Computed values

- InAgCa6 in P-6m2: PBE+U density of states within about 0.2 eV of the Fermi level 1.242 states/eV per atom